DFT results

Within HSE06 on r2SCAN geometries, a Ga atom (bonded to 4 O; to 5 O without the defect; 2.16 Å from the defect) at an O vacancy holding two H (charge +2; as one H on metal and a hydroxyl; the missing O was bonded to 1 In and 2 Ga; nearest metals Ga at 1.8 Å, In at 2.1 Å, Ga at 2.2 Å, In at 3.3 Å and Ga at 3.6 Å) in amorphous In-Ga oxide (In:Ga = 1:2) (remark: such values missed their lab check; a learned potential made the glass; the structure isn't a minimum in HSE06) is found to have a nuclear quadrupole coupling constant C_Q of ⁷¹Ga of -24.3 MHz.

The point defect H_i in InGaZnO4 (IGZO) (P2/m, monoclinic) (Ga and Zn ordered in rows, charge +1, C1 but nearly Cs symmetry) was studied in PBEsol at r2SCAN's lattice, where its bond length r(H–O) in the defect centre equals 0.989 Å and its H···O distance from the defect H atom to the nearest acceptor it points toward equals 1.996 Å.